Crystal  Symmetry  System  Theory  Remark  Result
hexagonal diamond Si  P63/mmc  +0.75% shear strain between [0001] and [1-100]  modified Tersoff (force field)  -  ΔE vs. the undeformed cell 0.208 meV per atom; τ 0.445 GPa
La$_2$Au$_2$CuPt$_3$  Cm  biaxial ε$_∥$ = +1.2%, (001) plane  r²SCAN  -  ΔE vs. the undeformed cell 2.208 meV per atom; average in-plane stress (σ$_{xx}$ + σ$_{yy}$)/2 (tensile > 0) 1.510 GPa
BaSr$_3$O$_8$  Pmm2  [001], [100] shear strain component = +1.12%  PET-MAD-S 1.6 (machine-learned potential)  doubtful: it relaxed to a cell whose proportions differ from the given one's by over 8%  ΔE vs. the undeformed cell 0.295 meV per atom; τ 0.459 GPa
Mg$_2$SiGeO$_6$  P1  uniaxially strained by -0.75% along [001]  r²SCAN  -  ΔE vs. the undeformed cell 0.143 meV per atom; axial stress under uniaxial loading (tensile positive) -0.891 GPa
Ge4Si7C  P3m1  +1.5% biaxial strain in the (0001) plane, other dimensions held  PET-MAD-S 1.6 (machine-learned potential)  -  ΔE vs. the undeformed cell 5.593 meV per atom; average in-plane stress (σ$_{xx}$ + σ$_{yy}$)/2 (tensile > 0) 2.994 GPa
scandium dioxide  C2/m  biaxial ε$_∥$ = +2.4%, (001) plane  HSE06  doubtful: two programs disagree under PBEsol  ΔE vs. the undeformed cell 11.19 meV per atom
W$_2$MoS$_2$Se$_2$Te$_2$  P3m1  biaxial ε$_∥$ = -3%, (0001) plane  rev-vdW-DF2  -  ΔE vs. the undeformed cell 28.45 meV per atom; average in-plane stress (σ$_{xx}$ + σ$_{yy}$)/2 (tensile > 0) -7.257 GPa
Cu$_4$ZnHgSn$_2$Se$_6$Te$_2$  Cm  uniaxially strained by +1.5% along [010]  PBEsol  -  ΔE vs. the undeformed cell 0.934 meV per atom; axial stress under uniaxial loading (tensile positive) 0.819 GPa
γ-silicon nitride  Fd$\bar{3}$m  uniaxially strained by -0.8% along [110]  r²SCAN  -  ΔE vs. the undeformed cell 1.209 meV per atom; axial stress under uniaxial loading (tensile positive) -5.474 GPa
high-temperature barium metasilicate  -  biaxial ε$_∥$ = +2.4%, (001) plane  PBEsol  doubtful: two programs disagree under PBEsol  ΔE vs. the undeformed cell 6.638 meV per atom
Ba$_2$ScBiN$_6$  P4/mmm  uniaxially strained by +2.4% along [110]  CHGNet 0.3.0 (machine-learned potential)  -  ΔE vs. the undeformed cell 1.960 meV per atom; axial stress under uniaxial loading (tensile positive) 1.583 GPa
Pt2Co3Ni2Al7  P2/m  +1.5% shear strain between [010] and [100]  SevenNet-l3i5 (machine-learned potential)  -  ΔE vs. the undeformed cell 0.682 meV per atom; τ 1.151 GPa
Cd$_4$OS$_3$  Pmn2$_1$  uniaxially strained by +3% along [100]  SevenNet-l3i5 (machine-learned potential)  -  ΔE vs. the undeformed cell 2.942 meV per atom; axial stress under uniaxial loading (tensile positive) 1.342 GPa
Mg$_2$ZrTiO$_6$  R3  biaxial ε$_∥$ = +3%, (11$\bar{2}$0) plane  rigid-ion Morse (force field)  -  ΔE vs. the undeformed cell 19.82 meV per atom; average in-plane stress (σ$_{xx}$ + σ$_{yy}$)/2 (tensile > 0) 9.205 GPa
MgAl10O16  R3m  -0.8% uniaxial strain along [1-100]  PBEsol  -  ΔE vs. the undeformed cell 0.642 meV per atom; axial stress under uniaxial loading (tensile positive) -2.470 GPa
36H-SiC  P3m1  +4.5% uniaxial strain along [0001]  r²SCAN  -  ΔE vs. the undeformed cell 34.48 meV per atom; axial stress under uniaxial loading (tensile positive) 22.95 GPa